Computed values

formula, symmetry, theory, result
KP8, P1, r²SCAN+rVV10, ΔE_f -0.18 eV per atom
AgNbO3, R-3, the Bethe-Salpeter equation (on r²SCAN's bands), lowest singlet exciton binding energy from the Bethe–Salpeter equation 0.643 eV; E(first bright exciton) − E(S_1) 0.000 meV; splitting between the lowest singlet and the first non-dark singlet 0.000 meV; total oscillator strength f_tot of the first bright exciton 0.25 per nm³; polarization-maximized oscillator strength of the lowest bright excitonic transition 0.4 per nm³; E(S_1) − E(T_1) 75.6 meV
TlPd3O4, Fm-3m, r²SCAN, ΔE_f -0.73 eV per atom
SnF3, I4/mmm, HSE06, computed E_g (direct) 4.19 eV